HSE06 run on diamond cubic Si (Fd-3m), Sn on Si's site next to interstitial H, charge 0, spin 1/2, about C3v symmetry, nucleus: Sn with 4 Si at 2.55 to 2.83 Å, part of the defect and with the most spin (remark: this charge is never the stable one; sensitive to the k-mesh) finished: Voronoi spin population of the atom = 0.288 electrons, s-orbital spin population in the atom's PAW sphere = 0.039 electrons, p contribution to the site's PAW-sphere spin magnetisation = 0.166 electrons
GGA-PBEsol run on perovskite compound SrTiO3, (110) film clamped to the lattice of BaSnO3, space group Cc, pseudocubic axes a ≤ b (remark: not checked against measurements; the cell is polar, so this may be a frozen ferroelectric's response; omits the quantum motion that keeps real SrTiO3 non-polar) finished: ionic polarization calculated from formal charges = 42.6 μC/cm²
PBE0-D3(BJ)//ωB97X-D3(BJ) run on gas-phase silylation Rh(C2H4)2Cp + SiH4 → Rh(C2H4)2(SiH3) + CpH (remark: not checked against measurements; a lower saddle may exist) finished: enthalpy of the singlet transition state for step 2 of 2 relative to the separated reactants at 298 K = 93.4 kJ/mol
rev-vdW-DF2 run on atomic Al adlayer on Mo(321), 1.11 nm² surface supercell (remark: lies above a mixture of thinner and denser layers in rev-vdW-DF2) finished: electron work function at a surface coverage of 3.6 nm⁻² = 4.53 eV, Bader net charge per adsorbed species (mean) at 3.6/nm² = 0.34 e, electron work function at a surface coverage of 7.2 nm⁻² = 4.49 eV, Bader net charge per adsorbed species (mean) at 7.2/nm² = 0.30 e, electron work function at a surface coverage of 9.0 nm⁻² = 4.48 eV, Bader net charge per adsorbed species (mean) at 9.0/nm² = 0.30 e
r2SCAN+rVV10 run on adsorbate-free Ru (0001) facet, S atom (in F3S; bonded to 3 F, and to 2 Ru of the surface) of reacted SF4 (split into F3S (on Ru) and F (on Ru)), coverage = 0.99/nm2 (remark: other products may be lower) finished: d_min(S–F) = 1.63 Å, max. S-F bond distance = 1.69 Å, shortest S(adsorbate)–Ru(surface) bond length = 2.20 Å, longest adsorbate–surface S–Ru bond = 2.32 Å, z − z(top heavy atom of the adsorbate-free surface) = 1.9 Å
r²SCAN run on InGaZnO4 in the amorphous phase, In atom (bonded to 6 O; 2.82 Å from the defect) at interstitial H (charge -1; as a hydroxyl; nearest metals Zn at 2.4 Å, Zn at 2.5 Å, Ga at 2.5 Å, Ga at 2.5 Å and In at 2.8 Å) (remark: such values missed their lab check, which had only other elements; a learned potential made the glass; metals trap two of the electrons, and in HSE06 such forms are almost never as stable as charge +1) finished: QCC C_Q for In-115 = 130 MHz, EFG asymmetry parameter η = 0.45
ωB97M-V//ωB97X-D3(BJ) run on gas-phase dissociative ionization e⁻ + SiCl2(OtBu) → SiCl(OtBu)⁺ + Cl + 2 e⁻ (remark: not checked against measurements) finished: 0 K thermochemical threshold energy = 11.37 eV
ωB97M-V/SMD//B3LYP-D4 run on the aqueous cleavage of the Mo-O bond of MoO2(OH)-OMoO2OH (a cluster model of MoO3) by NH3, 3 further explicit waters, etchant at 1 mol/L, a path on which the metal first binds the new group (remark: this method missed its lab check; includes the metal's uptake of water; the metal may hold too few waters; forms with a further bridge, which can be much lower, were left out) finished: reactant complex (RC) electronic energy relative to infinitely separated reactants = -137.8 kJ/mol, electronic energy ΔE of transition state 1 (hydrogen transfer and Mo–N bond formation) referenced to the free reactants = -57.0 kJ/mol, electronic energy ΔE of the intact-bond intermediate with a new non-aqua ligand on the metal, measured from the isolated reactants = -103.0 kJ/mol, electronic energy of the product complex relative to the isolated reactants = -82.1 kJ/mol
CCSD(T)//PBE0-D3(BJ) run on the gas-phase reaction Ti(NCO)(NMe2)3 → Ti(NMe2)3 + NCO (remark: not checked against measurements) finished: BDE at 298 K = 497.5 kJ/mol
DD-RSH-CAM run on zincblende GeSi (F-43m), Sc at the Ge position (Sc(Ge)) (remark: this method missed its lab check) finished: highest stable charge q = 0.00 e, lowest stable net charge = -1 e
r2SCAN+rVV10 run on gaseous N-methylmethanimine (MeNCH2), C atom (bonded to 2 H and N), free gas-phase molecule finished: d_min(C–H) = 1.09 Å, max. C-H bond distance = 1.10 Å, carbon–nitrogen bond length = 1.26 Å
transition-state theory on ωB97M-V//r2SCAN+rVV10 run on dried a-SiO2 with strained, exposed Si sites and 1.4 free OH/nm², reaction [C4H9S]* + HfCl4 → Cl* + [C4H9S]HfCl3 at a full inhibitor layer of butanethiol (bound by BuSH → C4H9S* + H*; 0.7 per nm²), 10 Pa gas pressure, 1.45 nm² cell (remark: not checked against measurements; one patch of a glass that a learned potential made; the slab has a lower form; with estimated vibrations) finished: log10(net TOF / s⁻¹) at 150 °C, without competing reactions = -7.8, log10(net TOF / s⁻¹) at 250 °C, without competing reactions = -6.0, log10(net TOF / s⁻¹) at 350 °C, without competing reactions = -5.1
r2SCAN+rVV10 run on (2,4-dimethylpentadienyl)(ethylcyclopentadienyl)ruthenium adsorbed on TiN(111), with a full layer of O in the places of the next N, and H on one O in three, coverage 1.08 per nm², intact (remark: an idealized termination) finished: energy cost of deforming the surface to its adsorbed geometry = 0.03 eV, adsorbate distortion energy = 0.05 eV, interaction energy of the deformed adsorbate and surface = -1.29 eV, E_ads,nl (nonlocal dispersion part of the adsorption energy) = -0.78 eV
a collision-limit estimate on PBE0-D3(BJ) run on gas-phase reaction TiPh(OMe)3 → Ti(OMe)3 + Ph (remark: not checked against measurements) finished: upper-limit estimate of log10(k_∞ / s⁻¹) at T = 200 °C = -9.4, upper-limit estimate of log10(k_∞ / s⁻¹) at T = 300 °C = -4.2, upper-limit estimate of log10(k_∞ / s⁻¹) at T = 400 °C = -0.5
r2SCAN on r2SCAN+rVV10 geometries run on Hf-doped 180° (010) domain wall (Hf on the Zr site) in the polar orthorhombic Pca2_1 phase of Hf0.5Zr0.5O2, wall preserving the tetragonal pattern and polar-layer registry, alternating cation layers stacked along c, defect of charge 0 at (0.5, 0, 0.5) in the nonpolar parent cell, one per 53 Å² of wall, oxygen shifting only within its metal tetrahedron as the wall advances (remark: not checked against measurements) finished: E_a for the wall step through the defect, easier direction = 0.182 eV, energy barrier for the domain wall to step through the defect in the harder direction = 0.209 eV, largest overall uphill energy for the domain wall to get past the defect, easier of the two directions = 0.210 eV, overall activation energy for the domain wall to cross the defect, harder direction = 0.210 eV, total barrier to moving the same area of domain wall with no defect present = 0.158 eV
r2SCAN+rVV10//rev-vdW-DF2 run on dissociation of adsorbed EtCp into cyclo[C(CHCH3)CHCHCHCH]* and H* on the Ir(111) surface (remark: not checked against measurements) finished: ΔE of reaction with adsorbates at infinite separation = -0.69 eV